First-principles data

Compound & System & Theory & Remark & Result \\
\hline
acid dissociation [Ni(C$_6$H$_6$O$_7$)(H$_2$O)$_3$] ⇌ [Ni(C$_6$H$_5$O$_7$)(H$_2$O)$_3$]⁻ + H⁺ in water & ligand, in any protonation state: citrate & LC-ωPBE-D3(BJ)/SMD//B3LYP-D4 with no outer waters and a literature proton hydration energy & the same calculation in ωB97M-V/SMD missed its lab check; the method's mean absolute error on like measurements is 4.1 log units & negative base-10 logarithm of the acid dissociation constant at 25 °C 4.5 \\
H⁺ release from aqueous [SnF(H$_2$O)$_3$]⁺ to form dissolved [SnF(OH)(H$_2$O)$_2$] & - & ωB97M-V/SMD//B3LYP-D4 with no outer waters and a literature proton hydration energy & this method missed its lab check; the method's mean absolute error on like measurements is 4.1 log units & negative base-10 logarithm of the acid dissociation constant at 25 °C 1.6; standard free energy of reaction (ΔG°_r, 25 °C) 9.3 kJ/mol \\
the aqueous equilibrium [CeCl(H2O)7]³⁺ ⇌ [CeCl(OH)(H2O)6]²⁺ + H⁺ & - & r²SCAN-D4/SMD//B3LYP-D4 with 12 explicit outer waters & the same calculation in ωB97M-V/SMD missed its lab check; the method's mean absolute error on like measurements is 2.6 log units & negative base-10 logarithm of the acid dissociation constant at 25 °C -0.3 \\
H⁺ release from aqueous [Ni(H$_2$PO$_4$)(H$_2$O)$_5$]⁺ to form dissolved [Ni(HPO$_4$)(H$_2$O)$_5$] & ligand, in any protonation state: phosphate & r²SCAN-D4/SMD//B3LYP-D4 with no outer waters and a literature proton hydration energy & the same calculation in ωB97M-V/SMD missed its lab check; the method's mean absolute error on like measurements is 4.0 log units & negative base-10 logarithm of the acid dissociation constant at 25 °C 3.9 \\
dissociation of [CdF$_3$(H$_2$O)$_3$]⁻ into [CdF$_3$(OH)(H$_2$O)$_2$]²⁻ and H⁺ in water & - & ωB97M-V/SMD//B3LYP-D4 with 12 explicit outer waters & this method missed its lab check; the method's mean absolute error on like measurements is 1.6 log units & negative base-10 logarithm of the acid dissociation constant at 25 °C 12.6; standard free energy of reaction (ΔG°_r, 25 °C) 71.9 kJ/mol \\
deprotonation of aqueous [Ru(C$_3$H$_4$N$_2$)(H$_2$O)$_5$]³⁺ to give [Ru(C$_3$H$_4$N$_2$)(OH)(H$_2$O)$_4$]²⁺ and H⁺ & ligand, in any protonation state: imidazole & LC-ωPBE-D3(BJ)/SMD//B3LYP-D4 with no outer waters and a literature proton hydration energy & the same calculation in ωB97M-V/SMD missed its lab check; the method's mean absolute error on like measurements is 4.1 log units & negative base-10 logarithm of the acid dissociation constant at 25 °C -3.8 \\
deprotonation of [YCl(H$_2$O)$_7$]²⁺ in water to give [YCl(OH)(H$_2$O)$_6$]⁺ and H⁺ & - & ωB97M-V/SMD//B3LYP-D4 with 12 explicit outer waters plus a DLPNO-CCSD(T) correction found without them & the same calculation in ωB97M-V/SMD missed its lab check; the method's mean absolute error on like measurements is 1.9 log units; a species may have a lower form & negative base-10 logarithm of the acid dissociation constant at 25 °C 9.5 \\
deprotonation of aqueous [In(C$_2$H$_3$N$_3$)(H$_2$O)$_5$]³⁺ to give [In(C$_2$H$_3$N$_3$)(OH)(H$_2$O)$_4$]²⁺ and H⁺ & ligand, in any protonation state: 1,2,4-triazole & PBE0-D3(BJ)/SMD//B3LYP-D4 with no outer waters and a literature proton hydration energy & the same calculation in ωB97M-V/SMD missed its lab check; the method's mean absolute error on like measurements is 4.1 log units & negative base-10 logarithm of the acid dissociation constant at 25 °C 0.7 \\
reaction [ZnF$_2$(H$_2$O)$_4$] ⇌ [ZnF$_2$(OH)(H$_2$O)]⁻ + 2 H$_2$O + H⁺ in aqueous solution & - & PBE0-D3(BJ)/SMD//B3LYP-D4 with no outer waters and a literature proton hydration energy & the same calculation in ωB97M-V/SMD missed its lab check; the method's mean absolute error on like measurements is 4.1 log units & negative base-10 logarithm of the acid dissociation constant at 25 °C 7.5 \\
acid dissociation [SiF$_2$(OH)$_2$(H$_2$O)] ⇌ [SiF$_2$(OH)$_3$]⁻ + H⁺ in water & - & ωB97M-V/SMD//B3LYP-D4 with 12 explicit outer waters & this method missed its lab check; the method's mean absolute error on like measurements is 1.6 log units & negative base-10 logarithm of the acid dissociation constant at 25 °C 2.1; standard free energy of reaction (ΔG°_r, 25 °C) 11.8 kJ/mol \\
the aqueous equilibrium [Y(OH)2(H2O)5]⁺ ⇌ [Y(OH)3(H2O)4] + H⁺ & - & ωB97M-V/C-PCM//B3LYP-D4 with no outer waters and a literature proton hydration energy & the same calculation in ωB97M-V/SMD missed its lab check & negative base-10 logarithm of the acid dissociation constant at 25 °C 9.8 \\
aqueous equilibrium C6H20N4²⁺ ⇌ C6H19N4⁺ + H⁺ & ligand, in any protonation state: triethylenetetramine & LC-ωPBE-D3(BJ)/SMD//B3LYP-D4 with no outer waters and a literature proton hydration energy & the same calculation in ωB97M-V/SMD missed its lab check; the method's mean absolute error on like measurements is 3.8 log units & negative base-10 logarithm of the acid dissociation constant at 25 °C 9.9 \\